With HISS, we obtain for Cd on Hf's site in monoclinic HfO2 (P21/c) (net spin 1 μB at charge +1 and 0 μB at charge 0) (remark: the same atoms are lower as another defect; such values missed their lab check) a vertical PL energy, conduction band electron captured by the defect at q = +1 of 3.98 eV.